We ran r2SCAN+U and HSE06 on Sr2NbMoO6 (C2/m) and found that its strongest infrared line is 546 cm-1, its strongest infrared line's intensity is 2465 km/mol, its total infrared intensity is 13463 km/mol and its highest polar longitudinal frequency is 734 cm-1. We ran r2SCAN+rVV10 and r2SCAN on MgBeSn2As4 (I-4) and found that its strongest infrared line is 443 cm-1, its strongest infrared line's intensity is 716 km/mol, its total infrared intensity is 2011 km/mol and its highest polar longitudinal frequency is 494 cm-1. We ran r2SCAN on ScSeS (P-1) and found that its strongest infrared line is 231 cm-1, its strongest infrared line's intensity is 592 km/mol, its total infrared intensity is 1760 km/mol and its highest polar longitudinal frequency is 358 cm-1. When MgSn2F6 (P21/c) is calculated with r2SCAN, the strongest infrared line is 441 cm-1, the strongest infrared line's intensity is 533 km/mol, the total infrared intensity is 2508 km/mol and the highest polar longitudinal frequency is 532 cm-1.